Computed values

Task: estimate the PBE result for AlN₃ScY in Imm2 (external pressure of 12 GPa).
Answer: theoretical energy band gap 0.45 eV

Task: estimate the r²SCAN+D3(BJ) result for C₄PbSi₃ in Pmm2.
Answer: formation energy per atom 0.17 eV/atom